DFT results

- an O vacancy near the interface of amorphous SiO2 on amorphous InGaZnO4 (model 2), 1.8 Å into the amorphous SiO2 from interface 1, total charge 0, reaction: Si-Si + HCl → Si-Cl + H-Si: RPBE (remark: one path at one site in one model; may include a change elsewhere in the stack; not checked against measurements) ΔEIS vs. neutral site + HCl(g) 1.87 eV, transition-state energy, ETS, with the bare neutral site and HCl in the gas phase as the energy zero 2.33 eV, final-state energy relative to the isolated neutral site and gas-phase HCl -0.60 eV